Computed values

A neutral Hf-on-W antisite defect (Hf(W)) in HfWN in P31m (27-site supercell) was studied in LDA, where its density of states within about 0.4 eV of the Fermi level equals 0.310 states/eV per atom. Ba-site K (K(Ba)) in BaPtP in P2₁3 (1 out of 8) was studied in PBE, where its density of states within about 0.4 eV of the Fermi level equals 0.396 states/eV per atom. A neutral W vacancy (next to 2 Se, 4 Te and 2 W) in W2Mo2SeTe7 in Pm (24-atom cell) was studied in r²SCAN, where its density of states within about 0.4 eV of the Fermi level equals 0.425 states/eV per atom. Within PBE, a neutral Ta interstitial in TaCoSb in F-43m (24-atom cell) (remark: doubtful) is found to have a density of states within about 0.4 eV of the Fermi level of 0.578 states/eV per atom. Sn-site Ga (Ga(Sn)) in Mn₃Sn in P6₃/mmc (1 out of 6) was studied in PBE (remark: doubtful), where its density of states within about 0.4 eV of the Fermi level equals 1.087 states/eV per atom and its spin polarisation near the Fermi level equals 24.53 %. Within PW91, B1 HfN is found to have a density of states within about 0.4 eV of the Fermi level of 0.294 states/eV per atom. TaWN₂ in Pmm2 was studied in rSCAN, where its density of states within about 0.4 eV of the Fermi level equals 0.373 states/eV per atom. Within PBE, Ag substituting for Ni in RhPtNiAl3 in C2 (1 in 4) is found to have a density of states within about 0.4 eV of the Fermi level of 0.431 states/eV per atom. A neutral C vacancy (V(C)) in Si₄C₃Ge in P4̄3m (64-site supercell) was studied in PBE (remark: doubtful), where its density of states within about 0.4 eV of the Fermi level equals 0.095 states/eV per atom. NbMoS₄ in P6̄m2 was studied in optB88-vdW, where its density of states within about 0.4 eV of the Fermi level equals 0.365 states/eV per atom. Within rev-vdW-DF2, Sn-site Sb (Sb(Sn)) in ZrSnSe₃Te in P3m1 (1 out of 4) is found to have a density of states within about 0.4 eV of the Fermi level of 0.246 states/eV per atom. A neutral O self-interstitial (Oᵢ) in NbV₃O₈ in Cmmm (24-site supercell) was studied in r2SCAN+rVV10, where its density of states within about 0.4 eV of the Fermi level equals 0.197 states/eV per atom, its spin polarisation near the Fermi level equals 95.84 %, its net spin moment of the cell equals 6 μB and its largest spin moment on one atom equals 1.255 μB.